Calculated properties

Compound & Case & Method & Remark & Lowest-energy charge state with the Fermi level at the valence-band maximum of monoclinic HfO$_{2}$ [e] & Stable charge with the Fermi level at the CBM of monoclinic HfO$_{2}$ [e] \\
\hline
O vacancy with 2 Y substituting for 2 adjacent Hf near the monoclinic HfO$_{2}$(001)/amorphous SiO$_{2}$ interface & m-HfO$_{2}$ side of interface 1, defect-interface separation 0.7 Å & HISS & one site in one model; shallow levels aren't counted & 0.00 & -1 \\